Computed values

| compound | space group | case | theory | remark | result |
|---|---|---|---|---|---|
| OH-terminated α-cristobalite SiO2(101) bearing 4.9 single Si–OH groups per square nanometer | - | C atom (in C10H25HfN2O; bonded to 3 H and C; one of 5 alike) of the adsorbed product of the step O-Hf(NEtMe)3* + tBuOH → O-Hf(NEtMe)2(OtBu)* + HNEtMe (earlier: Hf(NEtMe)4 binds at O-H and loses NEtMe as HNEtMe), at a coverage of 0.61/nm² | r2SCAN+rVV10 | the product may have lower forms | C-H bond distance 1.09 Å; interatomic distance between bonded C atoms 1.52 Å; height above the topmost non-hydrogen atom of the adsorbate-free surface 2.3 Å |
| cubic GaP | F-43m, #216 | tin replacing gallium at the intrinsic stacking fault on the (111) plane, charge state +1 | r2SCAN (VASP) | - | Bader charge of Sn at the site nearest the fault plane 1.0 e; minimum Sn–P separation for the site nearest the fault plane 2.498 Å; off-center displacement of Sn at the site closest to the fault plane 0.00 Å; QTAIM charge of Sn at a site remote from the fault 1.0 e; distance from Sn to its nearest P neighbor in the bulk-like region far from the fault 2.496 Å; off-site shift Δr(Sn) at a site remote from the fault 0.00 Å |
| amorphous In-Ga oxide (In:Ga = 1:2) | - | O atom (bonded to 2 In and 1 Ga at 1.79 to 2.14 Å), defect-free, quenched sample 2 | HSE06 on r2SCAN geometries | such values missed their lab check; a learned potential made the glass | ¹⁷O quadrupole coupling C_Q (eQV_zz/h) 4.89 MHz |
| amorphous Al2O3 with 7.2 OH per nm² | - | O atom (bonded to H and C; donating an H bond to O) of intact adsorbed EtCOOH, coverage 0.90 per nm² | HSE06 ΔSCF on r2SCAN+rVV10 geometries | not checked against measurements; one small patch, and a learned potential made the glass; the surface is metastable, as it has a lower form | core-level O 1s binding-energy shift (relative to O bonded to H and C in gaseous EtCOOH) -0.93 eV |